Calculations on Cl substitution for Al at the (112)[1-10] symmetric tilt GB in CuAl2 (θ phase) (most stable site, solute coverage of 1 atom per 0.83 nm²) with r2SCAN yield a shortest Cl-Al distance from the solute of 2.29 Å, a shortest Cl-Cu distance from the solute of 3.03 Å and a volume of the Voronoi polyhedron around the Cl solute of 19.7 Å3.